Relaxed structures from a DFT study of Au on Zn's site in MgZnO2 (Pmc21)

They can include metastable forms and reference structures, such as a clean host or a free molecule. Learned potentials proposed many of the starting structures, and made any amorphous part.

A periodic cell (AuMg16O32Zn15, charge +1), relaxed in r2SCAN with forces of up to 0.11 eV/Å left:
64
Lattice="-6.5291 5.614 5.1527 -6.5291 5.614 -5.1527 -6.5291 -5.614 5.1527" pbc="T T T"
Mg -6.532 4.458 -2.664
Mg -9.781 4.661 -2.563
O -8.183 3.704 -1.996
O -4.878 3.722 -1.984
O -9.806 6.54 -1.988
Mg -6.553 0.978 0
Mg -3.271 0.961 -0.018
Zn -8.145 3.724 -0.019
Zn -4.881 3.733 0.001
Zn -11.434 3.804 -0.031
Mg -9.813 6.599 -0.024
Zn -11.401 9.348 -0.013
Mg -9.85 0.981 0.06
O -9.774 4.717 0.535
O -13.053 10.293 0.547
O -4.903 1.847 0.575
O -11.524 1.927 0.623
O -8.195 1.856 0.592
O -6.522 4.643 0.641
O -13.063 4.727 0.586
O -11.442 7.474 0.589
Zn -14.739 1.864 2.544
Mg -13.053 4.738 2.541
Mg -9.636 4.743 2.485
Mg -9.812 -0.945 2.577
Mg -6.539 -0.933 2.561
Zn -8.188 1.871 2.575
Zn -4.913 1.864 2.552
Mg -16.297 4.649 2.593
Mg -6.48 4.629 2.607
Zn -14.736 7.445 2.584
Zn -11.405 7.459 2.575
Au -11.84 2.084 2.848
O -4.906 -1.853 3.132
O -11.28 3.987 3.14
O -8.162 -1.831 3.157
O -13.2 0.653 3.171
O -9.787 0.927 3.202
O -6.545 0.932 3.166
O -14.628 3.739 3.159
O -8.124 3.747 3.157
O -4.851 3.73 3.164
O -16.374 6.523 3.211
O -13.07 6.564 3.184
O -9.753 6.558 3.168
Mg -6.575 -4.674 5.128
Zn -8.165 -1.851 5.144
Mg -6.552 0.987 5.138
Zn -8.179 3.735 5.132
Mg -13.115 0.87 5.213
Mg -9.808 0.953 5.16
Zn -14.689 3.76 5.16
Zn -11.403 3.811 5.194
O -8.175 -3.74 5.732
O -14.701 1.867 5.719
O -11.481 1.876 5.673
O -13.053 4.711 5.737
O -9.795 -0.91 5.776
O -8.189 1.864 5.753
O -16.322 4.71 5.756
O -9.774 4.712 5.772
Zn -14.681 1.916 7.714
Zn -11.444 1.878 7.733
O -13.063 0.914 8.301

A periodic cell (AuMg16O32Zn15, charge +1, atomic moments summing to 1.8 μB), relaxed in r2SCAN:
64
Lattice="-6.5291 5.614 5.1527 -6.5291 5.614 -5.1527 -6.5291 -5.614 5.1527" pbc="T T T"
Mg -6.522 4.62 -2.598
O -4.904 3.738 -1.984
O -8.17 3.778 -1.987
O -9.787 6.538 -1.975
Mg -9.771 0.933 -0.025
Mg -6.539 0.962 -0.002
Mg -3.266 0.963 -0.008
Zn -8.168 3.748 -0.002
Zn -4.904 3.736 0.004
Zn -11.445 3.814 -0.023
Mg -9.795 6.582 -0.002
Zn -11.445 9.342 -0.006
O -11.414 1.895 0.565
O -8.178 1.865 0.592
O -4.902 1.853 0.58
O -13.089 4.713 0.566
O -9.803 4.703 0.591
O -6.535 4.691 0.607
O -11.425 7.472 0.599
O -13.063 10.31 0.595
Mg -9.772 -1.105 2.526
Mg -13.167 4.742 2.523
Mg -6.541 -0.955 2.592
Mg -3.268 -0.944 2.567
Zn -14.729 1.897 2.558
Zn -8.118 1.865 2.561
Zn -4.891 1.863 2.559
Mg -16.359 4.636 2.607
Mg -6.545 4.634 2.579
Mg -9.79 4.721 2.552
Zn -14.713 7.52 2.579
Zn -11.443 7.465 2.586
Au -11.208 1.952 2.764
O -4.896 -1.87 3.147
O -8.134 -1.92 3.163
O -9.609 0.697 3.234
O -13.11 0.903 3.181
O -6.514 0.924 3.174
O -8.206 3.737 3.155
O -4.926 3.728 3.17
O -14.71 3.752 3.166
O -11.517 3.982 3.173
O -16.338 6.533 3.156
O -13.099 6.575 3.183
O -9.784 6.561 3.177
Zn -8.184 -1.884 5.139
Mg -6.527 0.979 5.141
Zn -14.685 3.743 5.148
Mg -6.545 -4.67 5.151
Mg -13.063 0.942 5.184
Mg -9.745 0.89 5.226
Zn -8.171 3.749 5.151
Zn -11.454 3.807 5.193
O -8.157 -3.761 5.742
O -14.683 1.86 5.731
O -11.4 1.87 5.666
O -8.156 1.874 5.744
O -16.336 4.683 5.727
O -9.799 4.702 5.747
O -9.802 -0.963 5.798
O -13.086 4.71 5.778
Zn -14.664 1.837 7.718
Zn -11.429 1.869 7.714
O -13.031 0.899 8.327

A periodic cell (AuMg16O32Zn15, charge +3), relaxed in r2SCAN with forces of up to 0.31 eV/Å left:
64
Lattice="-6.5291 5.614 5.1527 -6.5291 5.614 -5.1527 -6.5291 -5.614 5.1527" pbc="T T T"
Mg -6.466 4.448 -2.648
O -8.161 3.82 -1.986
O -4.865 3.706 -1.938
O -9.811 6.513 -1.945
Zn -11.23 3.935 -0.326
Mg -9.827 0.901 -0.009
Mg -3.339 0.936 -0.008
Mg -6.575 1.046 0.03
O -11.581 1.839 0.047
Zn -8.164 3.749 -0.002
Zn -4.863 3.708 0.035
Mg -9.781 6.581 0.024
Zn -11.434 9.312 0.008
Mg -13.058 6.501 0.091
O -8.254 1.871 0.626
O -6.515 4.635 0.59
O -9.78 4.708 0.647
O -11.441 7.429 0.602
O -13.079 10.289 0.588
O -4.92 1.845 0.672
O -12.863 4.375 0.868
Au -11.808 2.677 1.854
Zn -15.051 2.055 2.447
Mg -6.584 -0.925 2.479
Mg -3.211 -0.907 2.469
Mg -9.816 -1.007 2.587
Zn -4.975 1.81 2.646
Zn -8.125 1.892 2.567
Mg -6.553 4.503 2.565
Mg -9.789 4.696 2.644
Zn -14.757 7.541 2.592
Zn -11.43 7.461 2.578
O -11.217 0.985 2.72
Mg -13.192 4.807 2.87
O -4.899 -1.771 2.968
O -8.145 -1.823 3.222
O -8.203 3.713 3.186
O -4.913 3.699 3.189
O -14.774 3.758 3.195
O -16.316 6.522 3.184
O -9.813 6.555 3.201
O -13.112 6.676 3.217
O -9.829 0.913 3.258
O -6.608 0.862 3.27
O -11.51 3.943 3.358
Mg -6.686 -4.792 4.916
Zn -8.134 -1.905 5.184
Zn -8.176 3.667 5.159
Zn -14.756 3.751 5.186
Mg -9.843 0.945 5.286
Zn -11.459 3.724 5.314
O -8.177 -3.812 5.733
O -9.777 4.683 5.689
O -13.127 4.752 5.674
O -9.745 -0.952 5.776
O -8.164 1.794 5.765
O -14.723 1.898 5.758
O -16.37 4.681 5.795
Mg -13.075 0.94 5.858
O -11.421 1.874 5.853
Mg -9.87 -0.938 7.742
Zn -14.81 1.949 7.753
Zn -11.401 1.888 7.867
O -13.137 0.853 8.061

A periodic cell (AuMg16O32Zn15, charge -1), relaxed in r2SCAN with forces of up to 0.17 eV/Å left:
64
Lattice="-6.5291 5.614 5.1527 -6.5291 5.614 -5.1527 -6.5291 -5.614 5.1527" pbc="T T T"
Mg -6.529 4.608 -2.587
Mg -9.788 4.669 -2.577
O -8.172 3.73 -2.002
O -4.897 3.664 -2.003
O -9.839 6.535 -1.972
Mg -6.518 0.937 -0.038
Mg -3.276 0.937 -0.041
Mg -13.066 0.959 0.011
Mg -9.789 0.96 0.01
Zn -4.897 3.748 -0.023
Zn -11.427 3.755 0.021
Zn -8.161 3.762 -0.023
Mg -9.787 6.578 -0.01
Zn -11.426 9.367 -0.003
O -11.427 1.876 0.346
O -8.131 1.871 0.545
O -4.896 1.855 0.561
O -13.076 4.716 0.592
O -9.777 4.715 0.594
O -6.52 4.698 0.598
O -11.426 7.475 0.569
O -13.064 10.3 0.594
Zn -14.816 1.932 2.513
Zn -8.033 1.932 2.514
Zn -4.894 1.88 2.55
Mg -9.793 -1.008 2.566
Mg -6.533 -0.945 2.577
Mg -13.046 4.622 2.563
Mg -9.806 4.621 2.564
Mg -6.518 4.675 2.566
Zn -11.426 7.407 2.556
Zn -14.694 7.468 2.575
Au -11.419 1.225 2.886
O -8.149 -1.886 3.15
O -4.896 -1.807 3.16
O -13.405 0.825 3.219
O -9.432 0.818 3.232
O -6.479 0.92 3.18
O -14.712 3.776 3.153
O -8.139 3.776 3.152
O -4.897 3.76 3.154
O -11.426 3.865 3.218
O -16.3 6.515 3.18
O -13.074 6.507 3.154
O -9.777 6.507 3.151
Zn -8.165 -1.851 5.13
Mg -6.536 0.965 5.142
Zn -14.678 3.749 5.143
Zn -11.427 3.729 5.14
Zn -8.174 3.749 5.143
Mg -13.049 0.973 5.178
Mg -9.802 0.973 5.183
O -8.194 -3.743 5.696
O -14.695 1.873 5.741
O -8.156 1.874 5.744
O -16.316 4.688 5.746
O -9.804 -0.916 5.755
O -11.427 1.877 5.849
O -13.073 4.707 5.769
O -9.78 4.708 5.767
Mg -9.805 -0.94 7.723
Zn -14.685 1.852 7.725
Zn -11.426 1.894 7.849
O -13.079 0.899 8.334

A periodic cell (AuMg16O32Zn15, atomic moments summing to 0.9 μB), relaxed in r2SCAN:
64
Lattice="-6.5291 5.614 5.1527 -6.5291 5.614 -5.1527 -6.5291 -5.614 5.1527" pbc="T T T"
Mg -6.539 4.653 -2.57
O -4.92 3.715 -1.988
O -8.186 3.753 -1.992
O -9.815 6.541 -1.979
Mg -9.773 0.936 -0.016
Mg -6.539 0.951 -0.019
Mg -3.265 0.958 -0.004
Zn -4.917 3.735 -0.002
Zn -11.438 3.783 -0.021
Zn -8.165 3.755 -0.007
Mg -9.787 6.586 -0.014
Zn -11.452 9.338 -0.006
Mg -13.047 0.957 0.068
O -11.384 1.898 0.523
O -4.908 1.847 0.568
O -8.161 1.866 0.576
O -13.096 4.707 0.55
O -9.799 4.714 0.587
O -6.534 4.695 0.622
O -11.429 7.462 0.594
O -13.063 10.296 0.608
Mg -9.795 -1.114 2.516
Mg -13.193 4.726 2.505
Mg -9.788 4.717 2.55
Mg -6.55 -0.95 2.594
Mg -3.271 -0.937 2.572
Zn -14.683 1.86 2.582
Zn -8.112 1.885 2.55
Zn -4.895 1.862 2.553
Mg -6.536 4.662 2.589
Zn -11.454 7.445 2.582
Zn -14.728 7.51 2.562
Au -10.98 2.118 2.787
O -4.903 -1.856 3.139
O -8.147 -1.918 3.157
O -9.586 0.666 3.209
O -13.157 0.863 3.201
O -6.515 0.925 3.171
O -14.731 3.749 3.163
O -4.931 3.731 3.168
O -8.18 3.763 3.162
O -11.539 4.052 3.181
O -16.335 6.519 3.161
O -13.115 6.561 3.167
O -9.786 6.56 3.181
Zn -8.194 -1.894 5.133
Mg -13.062 0.947 5.127
Mg -6.533 0.971 5.131
Zn -14.68 3.732 5.142
Mg -9.775 0.89 5.194
Zn -8.169 3.749 5.155
Zn -11.456 3.783 5.192
O -8.168 -3.759 5.742
O -11.413 1.866 5.723
O -8.171 1.862 5.725
O -16.336 4.671 5.717
O -9.812 -0.962 5.79
O -14.683 1.859 5.754
O -13.088 4.708 5.779
O -9.801 4.698 5.75
Zn -14.652 1.828 7.738
Zn -11.434 1.869 7.741
Mg -9.837 -0.979 7.752
O -13.034 0.904 8.378

A periodic cell (AuMg16O32Zn15, atomic moments summing to 0.9 μB), relaxed in r2SCAN:
64
Lattice="-6.5291 5.614 5.1527 -6.5291 5.614 -5.1527 -6.5291 -5.614 5.1527" pbc="T T T"
Mg -6.549 4.619 -2.608
Mg -9.79 4.662 -2.573
O -8.168 3.736 -1.998
O -4.885 3.754 -2.002
O -9.83 6.528 -1.966
Mg -6.502 0.939 -0.032
Mg -3.267 0.94 -0.033
Mg -9.754 0.953 -0.017
Zn -11.411 3.743 0.019
Zn -8.149 3.758 -0.022
Zn -4.887 3.75 -0.013
Mg -13.032 6.574 -0.002
Mg -9.793 6.574 0
Zn -11.416 9.367 -0.015
O -11.415 1.839 0.499
O -8.12 1.872 0.546
O -4.884 1.867 0.563
O -13.048 4.697 0.588
O -9.776 4.697 0.589
O -6.515 4.706 0.587
O -11.413 7.493 0.587
O -13.051 10.312 0.582
Mg -9.75 -0.999 2.544
Zn -14.839 1.949 2.512
Zn -7.99 1.943 2.511
Mg -6.509 -0.952 2.582
Zn -4.878 1.887 2.552
Mg -13.039 4.645 2.562
Mg -9.789 4.644 2.563
Mg -6.507 4.685 2.559
Zn -14.678 7.479 2.575
Zn -11.419 7.472 2.568
Au -11.411 1.359 2.766
O -4.885 3.767 3.144
O -8.13 -1.881 3.156
O -4.884 -1.871 3.17
O -13.365 0.873 3.182
O -9.458 0.866 3.187
O -6.461 0.917 3.183
O -14.701 3.787 3.151
O -11.414 3.841 3.2
O -8.128 3.782 3.15
O -16.315 6.544 3.161
O -13.051 6.53 3.157
O -9.784 6.53 3.156
Mg -6.546 -4.661 5.136
Zn -8.15 -1.855 5.133
Zn -14.675 3.753 5.139
Zn -11.417 3.755 5.133
Zn -8.159 3.753 5.14
Mg -13.096 0.968 5.168
Mg -9.73 0.965 5.171
O -8.179 -3.742 5.7
O -9.785 -0.911 5.741
O -11.414 1.843 5.709
O -14.705 1.882 5.747
O -8.122 1.881 5.745
O -16.31 4.699 5.735
O -13.054 4.698 5.768
O -9.779 4.698 5.765
Mg -9.793 -0.928 7.713
Zn -14.686 1.863 7.728
Zn -11.416 1.876 7.726
O -13.045 0.929 8.314

A periodic cell (AuMg16O32Zn15, atomic moments summing to 0.9 μB), relaxed in r2SCAN with forces of up to 0.17 eV/Å left:
64
Lattice="-6.5291 5.614 5.1527 -6.5291 5.614 -5.1527 -6.5291 -5.614 5.1527" pbc="T T T"
Mg -6.55 4.627 -2.578
O -4.916 3.732 -1.974
O -8.191 3.76 -1.954
O -9.814 6.545 -1.957
Mg -9.859 0.966 -0.053
Mg -6.58 0.95 0.031
Mg -3.329 0.956 0.003
Zn -4.921 3.741 0.015
Zn -8.188 3.759 0.026
Zn -11.482 3.868 -0.007
Mg -9.815 6.588 0.011
Zn -11.461 9.363 0.033
O -11.579 1.945 0.367
O -8.236 1.858 0.609
O -4.952 1.862 0.604
O -13.127 4.737 0.619
O -9.818 4.717 0.612
O -6.551 4.702 0.607
O -11.449 7.481 0.613
O -13.096 10.312 0.607
Au -11.104 1.587 2.367
Mg -9.796 -1.008 2.602
Mg -6.556 -0.944 2.592
Mg -3.28 -0.939 2.584
Zn -14.717 1.886 2.577
Zn -8.157 1.87 2.603
Zn -4.909 1.871 2.586
Mg -16.358 4.628 2.634
Mg -6.55 4.65 2.576
Mg -13.092 4.663 2.591
Mg -9.813 4.675 2.586
Zn -14.705 7.497 2.635
Zn -11.46 7.451 2.604
O -16.367 6.531 3.143
O -8.161 -1.893 3.178
O -4.916 -1.826 3.167
O -13.149 0.872 3.172
O -6.533 0.928 3.197
O -8.184 3.746 3.17
O -4.937 3.743 3.201
O -14.716 3.752 3.194
O -11.446 3.877 3.2
O -13.098 6.537 3.22
O -9.804 6.548 3.188
O -9.562 0.757 3.478
Mg -6.656 -4.678 5.128
Mg -13.063 0.967 5.145
Zn -11.452 3.747 5.137
Zn -8.207 -1.863 5.166
Mg -6.568 0.989 5.171
Zn -8.208 3.749 5.164
Zn -14.704 3.754 5.175
Mg -9.8 0.945 5.388
O -14.705 1.866 5.733
O -8.238 -3.745 5.751
O -9.835 -0.962 5.835
O -11.461 1.881 5.783
O -8.162 1.902 5.817
O -16.351 4.719 5.769
O -13.091 4.702 5.785
O -9.818 4.707 5.773
Zn -14.708 1.86 7.716
Zn -11.493 1.903 7.77
O -13.1 0.897 8.323

A periodic cell (AuMg16O32Zn15, charge -1), relaxed in r2SCAN with forces of up to 0.13 eV/Å left:
64
Lattice="-6.5291 5.614 5.1527 -6.5291 5.614 -5.1527 -6.5291 -5.614 5.1527" pbc="T T T"
Mg -6.535 4.661 -2.586
O -4.896 3.734 -2.007
O -8.178 3.752 -1.989
O -9.83 6.548 -1.983
Mg -9.803 0.964 -0.054
Mg -6.523 0.937 -0.017
Mg -3.289 0.951 -0.026
Zn -8.161 3.761 -0.01
Zn -4.901 3.753 -0.017
Zn -11.458 3.858 -0.037
Mg -9.791 6.589 -0.022
Zn -11.436 9.361 0.006
O -11.517 1.944 0.256
O -8.146 1.862 0.539
O -4.91 1.865 0.563
O -13.106 4.741 0.579
O -9.794 4.721 0.581
O -6.527 4.695 0.603
O -11.436 7.473 0.576
O -13.067 10.308 0.589
Au -10.937 1.603 2.261
Mg -9.787 -0.973 2.549
Zn -8.17 1.877 2.542
Mg -6.549 -0.933 2.57
Mg -3.259 -0.931 2.56
Zn -14.69 1.864 2.564
Zn -4.906 1.869 2.551
Mg -16.339 4.627 2.621
Mg -13.075 4.659 2.554
Mg -9.806 4.657 2.559
Mg -6.535 4.653 2.563
Zn -14.68 7.495 2.613
Zn -11.435 7.46 2.567
O -8.156 -1.888 3.146
O -4.903 -1.811 3.127
O -8.163 3.755 3.15
O -16.333 6.524 3.124
O -13.228 0.835 3.214
O -6.521 0.939 3.161
O -4.922 3.742 3.174
O -14.698 3.752 3.158
O -11.444 3.934 3.206
O -13.069 6.536 3.175
O -9.79 6.542 3.16
O -9.495 0.728 3.473
Mg -6.605 -4.668 5.135
Zn -8.197 -1.851 5.131
Mg -13.051 0.965 5.119
Mg -6.563 0.993 5.127
Zn -14.663 3.733 5.137
Zn -11.435 3.736 5.114
Zn -8.179 3.75 5.138
Mg -9.793 0.949 5.35
O -8.21 -3.736 5.719
O -14.693 1.862 5.735
O -16.307 4.682 5.706
O -9.819 -0.96 5.825
O -11.449 1.878 5.791
O -8.147 1.904 5.795
O -13.073 4.703 5.768
O -9.788 4.708 5.752
Zn -14.694 1.86 7.71
Zn -11.473 1.898 7.785
O -13.092 0.893 8.318

A periodic cell (AuMg16O32Zn15, charge +1, atomic moments summing to 1.8 μB), relaxed in r2SCAN:
64
Lattice="-6.5291 5.614 5.1527 -6.5291 5.614 -5.1527 -6.5291 -5.614 5.1527" pbc="T T T"
Mg -6.528 4.569 -2.611
Mg -9.788 4.667 -2.571
O -8.174 3.749 -1.984
O -4.899 3.726 -1.982
O -9.79 6.539 -1.977
Mg -9.777 0.933 -0.015
Mg -6.542 0.966 -0.004
Mg -3.259 0.966 -0.005
Zn -8.159 3.742 -0.001
Zn -4.9 3.733 0.004
Zn -11.433 3.816 -0.032
Mg -9.795 6.587 -0.008
Zn -11.434 9.339 -0.008
O -4.9 1.848 0.579
O -11.424 1.899 0.567
O -8.181 1.861 0.595
O -13.073 4.711 0.574
O -9.792 4.708 0.58
O -6.53 4.674 0.625
O -11.427 7.468 0.597
O -13.058 10.301 0.583
Mg -9.787 -1.078 2.533
Mg -13.138 4.745 2.531
Mg -9.746 4.738 2.538
Mg -6.539 -0.95 2.588
Zn -14.711 1.871 2.564
Zn -8.142 1.862 2.566
Zn -4.896 1.859 2.557
Mg -16.337 4.63 2.599
Mg -6.53 4.628 2.593
Zn -14.721 7.499 2.571
Zn -11.435 7.458 2.584
Au -11.364 1.999 2.763
O -4.897 -1.872 3.139
O -8.143 -1.889 3.168
O -13.129 0.814 3.195
O -9.686 0.754 3.208
O -6.528 0.924 3.175
O -14.681 3.738 3.16
O -8.19 3.734 3.157
O -4.905 3.725 3.168
O -11.453 4.043 3.194
O -16.344 6.523 3.163
O -13.098 6.578 3.181
O -9.77 6.572 3.179
Mg -6.546 -4.677 5.141
Zn -8.172 -1.878 5.148
Mg -6.531 0.976 5.143
Zn -14.682 3.743 5.148
Zn -8.172 3.744 5.147
Mg -13.074 0.917 5.193
Mg -9.768 0.902 5.201
Zn -11.432 3.83 5.218
O -8.148 -3.757 5.747
O -14.683 1.86 5.73
O -11.419 1.879 5.656
O -8.169 1.864 5.736
O -16.331 4.681 5.73
O -9.798 -0.953 5.787
O -13.082 4.712 5.773
O -9.778 4.711 5.766
Zn -14.668 1.866 7.718
Zn -11.429 1.864 7.71
O -13.04 0.905 8.317

A periodic cell (AuMg16O32Zn15, charge -1), relaxed in r2SCAN with forces of up to 0.18 eV/Å left:
64
Lattice="-6.5291 5.614 5.1527 -6.5291 5.614 -5.1527 -6.5291 -5.614 5.1527" pbc="T T T"
Mg -6.542 4.66 -2.566
O -8.189 3.749 -1.993
O -4.92 3.707 -2.001
O -9.822 6.547 -1.987
Mg -9.8 0.948 -0.004
Mg -6.541 0.94 -0.024
Mg -3.278 0.948 -0.017
Mg -13.066 0.952 0.045
Zn -4.909 3.742 -0.015
Zn -11.434 3.751 0.001
Zn -8.171 3.751 -0.009
Mg -9.797 6.582 -0.026
Zn -11.455 9.351 -0.01
O -11.429 1.875 0.33
O -8.157 1.862 0.57
O -4.913 1.851 0.557
O -13.1 4.717 0.551
O -9.793 4.722 0.59
O -6.53 4.685 0.603
O -11.44 7.466 0.576
O -13.07 10.289 0.613
Mg -9.794 -1.105 2.518
Zn -4.897 1.863 2.545
Mg -13.171 4.714 2.507
Mg -6.554 -0.944 2.592
Mg -3.271 -0.933 2.569
Zn -14.671 1.852 2.575
Zn -8.13 1.902 2.555
Mg -9.777 4.693 2.562
Mg -6.509 4.668 2.564
Zn -11.456 7.438 2.564
Zn -14.73 7.506 2.565
Au -10.846 2.172 2.915
O -8.146 -1.927 3.15
O -4.904 -1.815 3.139
O -13.193 0.84 3.223
O -6.512 0.936 3.162
O -14.723 3.747 3.153
O -4.912 3.733 3.161
O -8.126 3.79 3.159
O -11.527 4.094 3.214
O -16.305 6.502 3.165
O -13.112 6.561 3.162
O -9.793 6.558 3.168
O -9.518 0.626 3.255
Zn -8.192 -1.888 5.127
Mg -13.059 0.955 5.136
Mg -6.551 0.973 5.12
Zn -14.679 3.736 5.133
Zn -8.175 3.751 5.141
Mg -9.813 0.931 5.202
Zn -11.455 3.724 5.205
O -8.192 -3.757 5.733
O -14.7 1.863 5.736
O -8.176 1.871 5.732
O -16.334 4.666 5.718
O -9.813 -0.952 5.782
O -13.09 4.703 5.778
O -9.804 4.696 5.751
O -11.452 1.844 5.852
Mg -9.821 -0.974 7.742
Zn -14.662 1.824 7.715
Zn -11.443 1.874 7.857
O -13.082 0.882 8.361

A periodic cell (AuMg40O80Zn39, charge +1, atomic moments summing to 1.8 μB), relaxed in r2SCAN:
160
Lattice="13.0582 0 0 6.5291 5.614 -10.3053 6.5291 11.228 5.1527" pbc="T T T"
Mg 9.83 4.497 -7.764
Mg 19.481 10.368 -7.769
Mg 6.554 4.613 -7.744
Mg 13.067 4.638 -7.729
Mg 16.333 4.656 -7.734
Zn 11.493 7.476 -7.736
Zn 14.699 7.49 -7.732
Zn 17.917 7.52 -7.735
Mg 9.803 10.35 -7.74
Mg 13.035 10.272 -7.729
Mg 16.284 10.287 -7.737
Au 8.381 7.563 -7.525
O 9.988 6.307 -7.071
O 6.481 6.516 -7.114
O 13.085 6.519 -7.121
O 16.335 6.535 -7.122
O 11.384 9.35 -7.146
O 14.666 9.366 -7.144
O 17.923 9.383 -7.142
O 21.131 9.601 -7.123
O 13.049 12.141 -7.127
O 16.306 12.151 -7.131
O 19.55 12.202 -7.126
O 22.855 12.192 -7.12
Zn 4.9 3.743 -5.153
Zn 14.702 3.75 -5.161
Mg 13.052 12.186 -5.154
Mg 16.315 12.186 -5.157
Mg 19.579 12.2 -5.155
Zn 14.685 14.958 -5.176
Zn 17.962 14.964 -5.171
Zn 21.216 14.977 -5.153
Zn 24.482 14.98 -5.159
Zn 8.168 3.714 -5.139
Zn 11.446 3.71 -5.145
Mg 9.853 6.495 -5.08
Mg 6.528 6.559 -5.107
Mg 13.077 6.559 -5.145
Mg 16.327 6.571 -5.145
Zn 8.145 9.426 -5.104
Zn 11.42 9.355 -5.142
Zn 14.68 9.36 -5.149
Zn 17.936 9.368 -5.146
Mg 22.854 12.21 -5.148
O 6.542 4.69 -4.552
O 16.332 4.7 -4.55
O 8.2 7.484 -4.646
O 11.446 7.473 -4.567
O 14.699 7.478 -4.568
O 17.963 7.481 -4.572
O 9.796 10.325 -4.556
O 13.046 10.311 -4.554
O 11.431 13.104 -4.557
O 14.685 13.087 -4.563
O 17.944 13.09 -4.564
O 21.214 13.095 -4.562
O 16.317 15.908 -4.561
O 22.854 15.929 -4.55
O 9.804 4.639 -4.518
O 13.064 4.688 -4.549
O 16.309 10.313 -4.55
O 19.562 10.322 -4.539
O 13.07 15.93 -4.548
O 19.58 15.925 -4.548
Zn 4.903 1.869 -2.579
Zn 8.165 1.857 -2.569
Zn 11.435 1.856 -2.572
Zn 14.697 1.874 -2.587
Mg 6.532 4.643 -2.577
Mg 9.793 4.626 -2.556
Mg 13.054 4.654 -2.579
Mg 16.327 4.66 -2.581
Zn 8.169 7.479 -2.595
Zn 11.436 7.489 -2.573
Zn 14.69 7.487 -2.58
Zn 17.948 7.489 -2.576
Mg 9.799 10.28 -2.576
Mg 13.057 10.267 -2.578
Mg 16.318 10.264 -2.575
Mg 19.583 10.264 -2.566
Zn 17.976 13.045 -2.576
Zn 11.435 13.097 -2.568
Zn 14.687 13.057 -2.574
Zn 21.228 13.098 -2.571
O 8.155 3.739 -1.98
O 11.433 3.738 -1.984
O 4.895 3.751 -1.986
O 14.693 3.755 -1.982
O 6.54 6.531 -2.01
O 9.791 6.521 -2.01
O 13.06 6.528 -1.987
O 16.324 6.531 -1.981
O 8.168 9.35 -2.02
O 11.423 9.365 -1.995
O 14.686 9.363 -1.989
O 17.952 9.363 -1.987
O 9.803 12.148 -1.977
O 13.054 12.134 -1.969
O 16.326 12.132 -1.969
O 19.611 12.126 -1.97
O 14.697 14.946 -1.979
O 17.999 14.915 -1.979
O 11.44 14.989 -1.989
O 21.237 14.982 -1.992
Mg 3.296 0.928 -0.008
Mg 6.536 0.95 -0.003
Mg 9.795 0.955 -0.002
Mg 13.049 0.952 0.015
Zn 4.895 3.748 -0.002
Zn 8.154 3.742 0.004
Zn 11.413 3.749 -0.007
Zn 14.685 3.818 -0.016
Mg 6.528 6.569 -0.022
Mg 9.79 6.572 -0.023
Mg 13.054 6.594 -0.02
Mg 16.324 6.589 -0.01
Zn 8.168 9.357 -0.014
Zn 11.428 9.368 -0.003
Zn 14.694 9.362 0.003
Zn 17.961 9.362 0.006
Mg 9.799 12.191 -0.006
Mg 13.059 12.178 0.002
Mg 16.33 12.172 0.005
Mg 19.601 12.18 -0.004
O 1.656 1.901 0.586
O 4.899 1.86 0.599
O 8.164 1.858 0.592
O 11.431 1.867 0.599
O 3.265 4.711 0.604
O 6.521 4.699 0.602
O 9.786 4.701 0.593
O 13.041 4.716 0.582
O 8.159 7.472 0.566
O 11.416 7.48 0.569
O 14.688 7.476 0.587
O 17.962 7.475 0.579
O 9.791 10.317 0.589
O 13.059 10.308 0.602
O 16.327 10.302 0.606
O 19.6 10.309 0.596
O 11.43 13.092 0.588
O 14.694 13.067 0.595
O 17.967 13.062 0.599
O 21.227 13.096 0.586
Zn 4.908 7.506 2.57
Zn 8.145 7.482 2.559
Zn 11.389 7.513 2.56
Zn 14.675 7.5 2.578
Mg 6.535 10.28 2.569
Mg 9.784 10.278 2.561
Mg 13.055 10.275 2.572
Mg 16.323 10.272 2.577
O 8.159 9.363 3.149
O 11.414 9.385 3.154
O 14.687 9.38 3.166
O 17.963 9.381 3.162
O 9.792 12.149 3.185
O 13.055 12.145 3.182
O 16.33 12.144 3.184
O 19.607 12.15 3.202
